Computed values

crystal  symmetry  case  theory  result
Pt2CuZn5  I4/mmm  -  SG4  mean density of states in a window of roughly ±0.2 eV centred on E<sub>F</sub> 0.314 states/eV per atom
AuGaScTi  P4mm  at the lattice parameters of ScTiIrGa  DFT-HSE06  mean density of states in a window of roughly ±0.2 eV centred on E<sub>F</sub> 0.554 states/eV per atom; average v<sub>F</sub> 4.178 10⁵ m/s